First-principles data

When a Bi dopant on a Sn site in monoclinic ordered Sn₀.₂₅Si₀.₇₅ in P2₁/m, no. 11 (substitution level 1/8) is calculated with AM05, the DOS within ~0.4 eV of EF is 0.219 states/eV per atom. We ran DFT-LDA on rhombohedral AgAl in R-3m, no. 166 and found that its DOS within ~0.4 eV of EF is 0.335 states/eV per atom. We ran DFT (PBE) on tetragonal FeCo₃PtNi₃ in P4mm, no. 99 and found that its DOS within ~0.4 eV of EF is 1.069 states/eV per atom, its spin polarization ratio near the Fermi energy is -63.07 % and its maximum spin magnetic moment on a single atom is 2.816 μB. When a P dopant on a S site (next to 3 Cu and 1 Ga) in monoclinic copper thiogallate in Cm, no. 8 (1-in-16 doping, with -1% equibiaxial strain parallel to (10-10)) is calculated with DFT-LDA, the DOS within ~0.4 eV of EF is 0.204 states/eV per atom.